Simulation summary

compound, space group, system, method, remark, result
RuCp2 adsorbed on bare TiN(100), -, "coverage 0.86 per nm², intact", rev-vdW-DF2, the same calculation in r2SCAN+rVV10 missed its lab check, "energy of adsorption, negative when adsorption is favorable -0.58 eV"
Mo5Si3, I4/mcm, Si-rich by 0.2 at.%, RPBE + dilute-defect thermodynamics, the same calculation in r2SCAN missed its lab check on diffusion in compounds, "effective activation energy of diffusion perpendicular to the c axis at 300 °C, Mo interstitial mechanism, formation and migration included 6.98 eV; effective activation energy of diffusion perpendicular to the c axis at 300 °C, Si interstitial mechanism, formation and migration included 4.87 eV"
amorphous In-Ga-Zn-O (In:Ga:Zn = 1:3:2), -, "In atom (with a share of the trapped electrons; neighbours O at 2.10, 2.13, 2.21 and 2.39 Å; nearest metal In at 2.90 Å; 1.77 Å from the defect) at an O vacancy holding one H (charge -1; as H on metal; the missing O was bonded to 2 In and 1 Ga; nearest metals In at 1.4 Å, In at 1.8 Å, Ga at 2.3 Å, Zn at 3.4 Å and Zn at 3.4 Å)", HSE06 on r²SCAN geometries, "such values missed their lab check, which had only other elements; a learned potential made the glass; metals trap two of the electrons, and in HSE06 such forms are almost never as stable as charge +1", indium-115 quadrupolar coupling C_Q -239 MHz; asymmetry η_Q of the quadrupole coupling tensor 0.72
gas-phase dissociative ionization e⁻ + NEtMe → C2H5 + NMe⁺ (rearranged) + 2 e⁻, -, parent molecule: ethylmethylaminyl radical, B2GP-PLYP-D3(BJ)//ωB97X-D3(BJ), not checked against measurements, thermodynamic energy threshold E_thr at 0 K 10.62 eV
a-HfO2 with a surface OH coverage of 6.7 per nm², -, "reaction C6H15OSi* + H* → C6H16OSi at a full inhibitor layer of butyl(dimethylamino)dimethylsilane (bound by SiMe2(nBu)(NMe2) + H* → SiC6H15* + C2H7N; 2.5 per nm²), 1.19 nm² supercell", transition-state theory on rev-vdW-DF2//r²SCAN+rVV10, r2SCAN+rVV10 missed its lab check on layers' densities and losses; one patch of a glass that a learned potential made; other bonds change too, "activation energy from the local Arrhenius slope for gaseous product desorption at 250 °C 1.10 eV; 250 °C desorption rate constant of the gaseous product, as log10(k/s⁻¹) 9.7"
gas-phase ion-pair formation e⁻ + RuCp(SiH3)(CO) → RuCp(CO)⁺ + SiH3⁻ + e⁻, -, -, PBE0-D3(BJ)//ωB97X-D3(BJ), not checked against measurements, thermodynamic energy threshold E_thr at 0 K 8.58 eV
"clean NiSi(010) (Pnma setting, b the shortest axis)", -, "Si atom (in Cl3Si; bonded to 3 Cl, and to Si of the surface) of reacted SiCl4 (split into Cl3Si (on Ni and Si) and Cl (on Si)), θ = 0.89 nm⁻²", r²SCAN on r²SCAN+rVV10 geometries, "the thin slab distorts; the surface is metastable, as it has a lower form; other products may be lower", "Bader atomic charge q(Si) in the electronic ground state 1.74 e; Bader atomic charge q(Si) in the core-hole final state, hole charge counted 1.17 e; number of electrons gained by the adsorbate on core-hole formation from Bader analysis, which overestimates the charge transfer 0.80"
wurtzite AlN, P63mc, "Y on Al's site next to a vacancy of Al, net spin 2 μB at charge -1 and 1 μB at charge -2, in a metastable form at charge -2", DD-r²SCAN, -, "generalized coordinate change ΔQ, charge states -1/-2 1.65 amu^½ Å; largest shift in atomic position between the relaxed -1 and -2 charge states 0.27 Å"
Cu2O, Pn-3m, "Si_O center, chemical potentials referenced to the elemental phases", r²SCAN with HSE06 band edges, not checked against measurements, formation energy with the Fermi level at midgap 3.61 eV; stable charge state q at midgap E_F 0.00 e
amorphous InGaZnO4 of low density (5.24 g/cm³), -, "O atom (bonded to 2 In and 2 Zn; 2.89 Å from the defect) at interstitial H (charge -1; as H on metal; nearest metals Zn at 1.8 Å, In at 1.9 Å, Zn at 2.7 Å, Ga at 2.7 Å and In at 2.8 Å)", HSE06 on r²SCAN geometries, such values missed their lab check; a learned potential made the glass; usually not the lowest form at this charge; includes a lasting rearrangement of the glass, C_Q(¹⁷O) 2.39 MHz
gas-phase ion-pair formation e⁻ + Ir(iPr-amd) → Ir⁻ + iPr-amd⁺ (rearranged) + e⁻, -, "iPr-amd: N,N'-diisopropylacetamidinato", PBE0-D3(BJ)//ωB97X-D3(BJ), not checked against measurements, thermodynamic energy threshold E_thr at 0 K 7.25 eV
gas-phase dissociative electron attachment e⁻ + BH(OiPr) → B(OiPr) + H⁻, -, -, CCSD(T)//ωB97X-D3(BJ), not checked against measurements, thermodynamic energy threshold E_thr at 0 K 1.57 eV
WSi2, I4/mmm, "slip by 1/2[1-11] on (110), between atomic planes 2.27 Å apart", RPBE on r²SCAN geometries, not checked against measurements, unstable stacking fault energy γ_usf with relaxation only normal to the slip plane 2203 mJ/m²
SiOC(CH3)(CHC(CH3)(O))* → acac* + Si* on the Ir(111) surface, -, acac: acetylacetonate, optB88-vdW//rev-vdW-DF2, not checked against measurements, ΔE_rxn (species adsorbed separately) 0.30 eV
tetragonal BaNi2As2, I4/mmm, after r2SCAN structural relaxation, r2SCAN, -, G/A (ballistic) across (001) 0.310 ×10¹⁵ S/m²; G/A (ballistic) across (100) 0.751 ×10¹⁵ S/m²; G/A (ballistic) across (110) 0.747 ×10¹⁵ S/m²; G/A (ballistic) across (101) 0.728 ×10¹⁵ S/m²; G/A (ballistic) across (111) 0.734 ×10¹⁵ S/m²
polar orthorhombic (Pca21) ZrO2 with Be on 3.12% of the cation sites and compensating vacancies on 1.56% of the O sites, -, "(111) film at +2% biaxial strain, one quasi-random Zr31BeO63 cell, single domain, axis 1 the long one and 3 along the polarization as counted from fluorite", PBEsol, not checked against measurements, e33 -1.93 C/m2; e31 -2.11 C/m2; e32 -2.07 C/m2; e15 -0.11 C/m2; e24 0.83 C/m2
gas-phase reaction Hf(NEtMe)(OMe)3 → Hf(NHMe)(OMe)3 + C2H4, -, -, CCSD(T)//PBE0-D3(BJ), not checked against measurements, single-step enthalpy barrier at 298 K 278.4 kJ/mol
alpha-quartz SiO2, P3221, "(H_i–Va_O) defect complex, energetically preferred configuration in each charge state", DD-r²SCAN, not checked against measurements, "lowest eigenvalue of the elastic dipole tensor in charge state -1, with the Fermi level at the VBM (positive for lattice expansion) -3.7 eV; elastic dipole P_mid (intermediate eigenvalue, positive for outward expansion of the crystal), charge -1, E_F = VBM -2.5 eV; largest principal value of the elastic dipole tensor in charge state -1 with the Fermi level at the VBM (positive for lattice expansion) 4.2 eV"
amorphous phase of MoSi2, -, melted and then quenched, PBEsol, a learned potential made the glass, typical Mo–Mo nearest-neighbor distance 3.03 Å; representative nearest-Si distance for Mo atoms 2.45 Å; typical Si–Si nearest-neighbor distance 2.45 Å
Al4Ca, I4/mmm, "randomly located aluminum vacancy defects (V_Al), 6.0 defects per 100 lattice sites, i.e. 8% of the Al sublattice", r²SCAN on PBEsol geometries, "the lattice partly rebuilt itself on relaxing; a cell changed shape, which a film might not allow", estimated relative weight of Ca states in the Fermi-level PDOS 29 %; estimated relative weight of Al states in the Fermi-level PDOS 71 %
NH-covered Pt(111), -, surface cell area 1.29 nm², r²SCAN+rVV10//rev-vdW-DF2, the surface itself rearranges; at best metastable in rev-vdW-DF2; lies above a mixture of thinner and denser layers in rev-vdW-DF2, "average formation energy per adsorbate at a coverage of 12.4 nm⁻², relative to gas-phase NH3 and H2 1.37 eV"
the gas-phase dissociative ionization e⁻ + AsCl2(NHMe) → AsCl2⁺ + NHMe + 2 e⁻, -, -, B2GP-PLYP-D3(BJ)//ωB97X-D3(BJ), not checked against measurements, thermodynamic energy threshold E_thr at 0 K 11.39 eV
CO2 on Ru(10-15), -, -, rev-vdW-DF2, -, "ΔZPVE on adsorption -0.02 eV; net adsorbate charge (Bader partitioning of the electron density) -0.96 e; ΔWF on adsorption, 1.35 nm² per adsorbate 0.17 eV; top harmonic vibrational frequency of the adsorbed species 1331 cm⁻¹"
single copper solute atom on a substitutional site 4.6 Å below the (100) surface of tungsten, -, -, RPBE on rescaled rev-vdW-DF2 geometries, the same calculation in rev-vdW-DF2 missed its lab check on pure metals, Cu_W defect formation energy with chemical potentials from solid Cu and solid W 1.63 eV
polar orthorhombic (Pca21) HfO2 with Si on 6.25% of the cation sites, -, "clamped to the polar phase's (001) plane at +2% biaxial strain, in its own lowest orientation, one quasi-random Hf30Si2O64 cell", r²SCAN+rVV10, not checked against measurements, "pseudocubic lattice parameter, shortest axis 4.936 Å; middle pseudocubic lattice parameter 5.087 Å; maximum pseudocubic lattice parameter 5.376 Å"
Cu, Fm-3m, "I–vacancy complex, I in 12-fold Cu coordination", RPBE on rescaled r²SCAN geometries, "not checked against measurements; the small cell strains the interstitial, raising its energy", "binding energy E_b between the vacancy and the I interstitial (zero-point vibrations omitted, positive if binding is favourable) 3.78 eV; E_b(I–vacancy) for interstitial I (positive = bound, incl. r²SCAN ZPE) 3.78 eV"
vacant O site near the boundary between non-crystalline Al2O3 and non-crystalline InGaZnO4, -, "0.6 Å into the amorphous Al2O3 from interface 1, total charge +2, reaction: H in the O vacancy + H on a nearby anion → the vacancy + H2", HISS, one path at one site in one model; not checked against measurements, "forward activation energy 1.45 eV; reverse activation energy 0.78 eV; energy difference between final and initial states, E_f − E_i 0.67 eV"
TiC, Fm-3m, "Si solute, chemical potentials bounded by the elemental phases or spontaneous vacancy formation, competing compounds not considered", RPBE on r²SCAN geometries, not checked against measurements, "equilibrium activation energy for diffusion by the interstitial mechanism, relative to its most stable site (Ti-rich limit) 4.92 eV; equilibrium activation energy for diffusion by the interstitial mechanism, relative to its most stable site (C-rich limit) 5.17 eV"
W_2 cluster on β-Si3N4(10-10) with 4.5 NH2 and 4.5 NH groups per nm², -, most stable isomer not lying flat on the surface, r²SCAN+rVV10, may include a change of the surface itself, "closest W···W contact within the cluster 2.12 Å; shortest interatomic distance to N in the surface 2.37 Å; Bader charge transfer from the cluster to the support (positive when the cluster loses electrons) 0.04 e; Hirshfeld net spin population N↑ − N↓ of the cluster 0.4 μ_B; binding energy of the cluster to the surface, relative to the free cluster in the same frozen geometry (positive if bound) 2.28 eV"
HfZrO4, Pc, "interstitial O, polar orthorhombic phase, Hf and Zr in alternate (001) planes, charge -2, atom: Zr with 8 O at 2.04 to 2.62 Å, 2.1 Å from the defect", r²SCAN ΔSCF, "such values missed their lab check, which had only other elements", Zr 3d core-electron binding energy shift (ΔCEBE) relative to the pristine lattice -0.33 eV; initial-state term of ΔE_B(Zr 3d) (defective minus perfect crystal) -0.25 eV; ΔE_B(Zr 3d) due to final-state effects (vs. the pristine host) -0.08 eV
4H-SiC (11-20) surface with all dangling bonds capped by H, -, "reaction SiH3(g) + H* → SiH4(g) (abstraction by a radical) at a surface Si atom, 1.07 nm² surface cell", ωB97M-V//r²SCAN+rVV10, not checked against measurements, "energy of adsorption before reaction, with negative values for bound states -0.20 eV; reaction energy from separated reactants to separated products -0.02 eV; reaction energy from separated reactants to adsorbed products, before desorption -0.25 eV; E_des of the gaseous product 0.22 eV"
anatase TiO2, I41/amd, B_O center, DD-RSH-CAM, an unsure finite-size correction, zero-phonon line (ZPL) for hole capture at q = +4 4.35 eV; relaxation energy for hole capture in charge state +4 0.99 eV; average phonon energy for hole capture in charge state +4 95 meV; lower bound on the HR factor for hole capture at charge +4 10.4; classical barrier for nonradiative hole capture in charge state +4 2.85 eV; emission peak energy for radiative hole capture in charge state +4 3.36 eV